Simulation summary

PET-OMat-S (machine-learned potential) predicts that a neutral missing Fe atom (v_{Fe}) (site 2 of 6) in Fe14GaGe (space group Cmmm) (vs. pure elements, 32 atoms/cell) has a defect formation enthalpy ΔHf of 2.13 eV.
DFT (PBEsol) predicts that a neutral missing Ir atom (v_{Ir}) (8-fold site) in Ir2Ni3Cu3Al8 (space group P4mm) (vs. pure elements, 32 atoms/cell) has a defect formation enthalpy ΔHf of 1.82 eV.
SCAN+rVV10 gives a neutral Li interstitial in Sr2BeP2 (space group Cmc21) (30-atom cell, from the pure elements) (remark: doubtful: it includes the strain energy of another functional's geometry) a defect formation enthalpy ΔHf of 0.07 eV.
HSE06 hybrid DFT gives a neutral native Pt interstitial (Pt_{i}) in Ca3Pt2Ge3 (space group P21/m) (vs. pure elements, 32 atoms/cell) (remark: doubtful: it includes the strain energy of another functional's geometry) a defect formation enthalpy ΔHf of 0.38 eV.